- amorphous In-Ga oxide (In:Ga = 2:1), Ga atom (bonded to 4 O at 1.80 to 1.89 Å) (the higher in coupling of 2 such), defect-free, quenched sample 1: HSE06 on r2SCAN geometries (remark: such values missed their lab check; a learned potential made the glass) nuclear quadrupole coupling constant C_Q of ⁷¹Ga 19.8 MHz
- InGaZnO4 quenched into the amorphous state at 270 K ps⁻¹, O atom (bonded to 2 In and 1 Zn; 3.90 Å from the defect) at interstitial H (charge -1; as a hydroxyl; nearest metals Zn at 2.6 Å, In at 2.6 Å, In at 2.7 Å, Ga at 3.0 Å and In at 3.4 Å): r²SCAN (remark: not checked against measurements; a learned potential made the glass; metals trap two of the electrons, and in HSE06 such forms are almost never as stable as charge +1; without the cell's charged background, about 0.2 eV higher per unit of positive charge; with the core hole its sign may differ) initial-state contribution to the O 1s binding energy shift from the average over O atoms in the defect-free film -0.58 eV, initial-state contribution to the O 1s binding energy shift, referenced to the same atom with no defect present -0.37 eV